Computed values

SiO2(101) (α-cristobalite, 4.9 single silanols/nm²), reaction O-H* + B(OMe)3 → O-B(OMe)2* + MeOH (first ligand exchange), slab area 1.63 nm² per cell by rev-vdW-DF2//r2SCAN+rVV10 (remark: not checked against measurements) => E_ads before reaction (negative = bound) -0.84 eV, E_rxn (non-interacting reactants to non-interacting products) -0.36 eV, reaction energy ΔE from non-interacting reactants to adsorbed products, desorption not included -0.72 eV, desorption energy E_des of the gaseous product 0.35 eV